First-principles data

## CaCoZr2O6 (space group R-3), (0001) facet
the study of adsorption in HSE06+D4 (starting from r²SCAN's structures) results
E_ads of H2O (HSE06+D4): -0.56 eV
E_ads of NH3 (HSE06+D4): -1.03 eV
ΔEad(H2O) − ΔEad(NH3) from D4-corrected HSE06: 0.47 eV

## Cu2WO4 (space group Cmc21), (100) facet
the study of adsorption in HSE06+D4 (starting from r²SCAN's structures) results
E_ads of H2O (HSE06+D4): -0.77 eV

## Ra2CeRuO6 (space group Fm-3m), (111) surface
the study of adsorption in HSE06+D4 (starting from r²SCAN's structures) results
E_ads of H2O (HSE06+D4): -1.15 eV

## Mg4Zn3O7 (space group Cmmm), (100) facet
the study of adsorption in HSE06+D4 (starting from r²SCAN's structures) results
E_ads of H2O (HSE06+D4): -0.64 eV